Computed values

Compound	Symmetry	Case	Method	Result
hafnium silicate	P21/c, #14	-	r²SCAN	harmonic mean of the directional hole effective masses 2.031 m_0
CoNi2TeO6	R3, #146	+4.5% shear strain between [11-20] and [0001]	GGA-PBE	magnetic moment per atom 0.30 μ_B/atom